DFT results

When hexagonal Ni3ScZn2 [P6/mmm] is calculated with r²SCAN, the bare conduction-electron plasma energy Ep is 4.47 eV, the lowest principal unscreened plasma frequency is 3.23 eV, the first (lowest) plasmon energy is 12.54 eV, the −ε′/ε″ (633 nm) is 0.82, the solar absorptivity of the opaque material is 34 % and the T_vis of a 10 nm film is 33 %. When monoclinic CrO4W [Pc] is calculated with r2SCAN+U, the average Bader volume of Cr is 7.8 Å^3, the average Bader volume of W is 9.6 Å^3 and the average Bader volume of O is 11.6 Å^3. We ran r²SCAN on cubic BiO8Sr6 [Fm-3m] and found that its average Bader volume of Sr is 17.5 Å^3, its average Bader volume of Bi is 15.6 Å^3 and its average Bader volume of O is 18.2 Å^3. We ran r²SCAN on orthorhombic IrMo2Ni6 [Fmmm] and found that its ε′(633 nm) is -4.8 and its imaginary permittivity ε″ at 633 nm is 33. When tetragonal Cr2Pt9V [P4/mmm] is calculated with r²SCAN, the V 3d contribution to N(EF) in states per eV per V atom is 1.66, the Cr 3d contribution to N(EF) in states per eV per Cr atom is 1.37 and the Pt 5d contribution to N(EF) in states per eV per Pt atom is 1.02. When CaCu5-type Fe5Gd is calculated with r²SCAN, the μ0M is 0.65 T and the Fermi-level spin polarization is -62 %. As measured, it has a saturation magnetisation of 0.45 T (hexagonal, 293 K). We ran r²SCAN on half-Heusler ScPtSb [F-43m] and found that its Pt–Sb nearest-neighbor distance is 2.75 Å and its Sc–Pt nearest-neighbor distance is 2.75 Å. We ran r2SCAN+U on triclinic CdF6V [P-1] and found that its average vanadium spin moment with its induced spin polarisation included is 1 μB.